DFT results

We ran r²SCAN on a HoCu4Cd(111) slab (#216) (terminated by 3 Cu, with Cd beneath) and found that its work function Φ is 4.17 eV. We ran r²SCAN on a Ca2Pd2In(001) slab (#15) (terminated by half a layer of In, with Ca beneath) and found that its work function Φ is 3.18 eV. When an alpha-Fe6Ga5(11-1) slab (terminated by half a layer of Ga, with Fe, Fe, Fe, Fe, 2 Ga, Fe, 2 Ga, Fe, Fe, Fe, Fe, 2 Ga and Fe beneath) is calculated with r²SCAN, the work function Φ is 4.40 eV. When an Ir2NiSi(110) slab (#140) (Ir-terminated, with Ir2Si2 beneath) is calculated with r²SCAN, the work function Φ is 4.35 eV. When an ordered NiGe0.125Si0.875(001) slab (#2) (Ni4GeSi3-terminated, with Ni4Si4 beneath) is calculated with r²SCAN, the work function Φ is 4.80 eV. When a Ho2CuGe6(001) slab (#38) (terminated by 2 Ge, with Cu beneath) is calculated with r²SCAN, the work function Φ is 5.28 eV. We ran r²SCAN on a Ti2PdC(10-11) slab (#194) (Ti-terminated, with C beneath) and found that its work function Φ is 3.51 eV. When a BaIrAl9(10-10) slab (#194) (terminated by half a layer of Ba, with Al beneath) is calculated with r²SCAN, the work function Φ is 2.53 eV.